Ta(NH2)I(a) + H(a) → Ta(NH2)(a) + HI(a) on an ε-TaN(10-11) slab terminated by N atoms
functional: optB88-vdW//rev-vdW-DF2
remark: the same calculation in rev-vdW-DF2 missed its lab check; only an estimate, as no saddle converged; the top lies below the separated reactants or products
activation barrier from the separately adsorbed reactants: 2.45 eV

the reaction Rh(Cp)* + O* → Rh* + cyclo[CH(O)CHCHCHCH]* on Rh(211)
functional: RPBE//rev-vdW-DF2
remark: the saddle is only one stage's, and another may be higher; a much lower path may exist; DFT didn't follow the whole path
activation barrier from the separately adsorbed reactants: 2.42 eV

the reaction Al(CH3)3Br* + MoO2Br* → Al(CH3)2Br* + MoO2(CH3)Br* on Mo(110)
functional: rev-vdW-DF2
remark: this method missed its lab check; an adsorbate has partly split; a pose with a barely broken bond is lower; the path may rise further; only an estimate, as no saddle converged; a reactant or product has no intact minimum; further bonds break past the saddle
activation barrier from the separately adsorbed reactants: 0.98 eV

surface reaction AlH3* + NiCl2* ⟶ AlH3Cl* + NiCl* on the Al/Ni-terminated NiAl(110) slab
functional: optB88-vdW//rev-vdW-DF2
remark: the same calculation in rev-vdW-DF2 missed its lab check; the saddle has no imaginary mode on a rigid slab; close to its periodic image, so may depend on the cell's size; the saddle is only one stage's, and another may be higher; DFT didn't follow the whole path
activation barrier from the separately adsorbed reactants: 0.24 eV

the reaction MoO(NH)Cl2* + H* → MoO(NH)Cl* + HCl* on Mo/N-terminated β-Mo2N(001)
functional: rev-vdW-DF2
remark: this method missed its lab check; the program warned about an electronic state; only an estimate, as no saddle converged
activation barrier from the separately adsorbed reactants: 2.41 eV

CHC(O)CHO* + O* → CHC(O)CO* + OH* on Cu(111)
functional: RPBE//rev-vdW-DF2
activation barrier from the separately adsorbed reactants: 1.00 eV

the reaction CH3C(CH)C(CH)CH3* + O* → CH3C(C)C(CH)CH3* + OH* on Ru(10-11)
functional: r2SCAN+rVV10//rev-vdW-DF2
remark: the same calculation in rev-vdW-DF2 missed its lab check
activation barrier from the separately adsorbed reactants: 1.38 eV

reaction MoF5* + Si* → MoF4* + SiF* on Si-terminated hexagonal MoSi2(10-11)
functional: rev-vdW-DF2
remark: this method missed its lab check; the surface itself rearranges; further bonds break past the saddle
activation barrier from the separately adsorbed reactants: 0.93 eV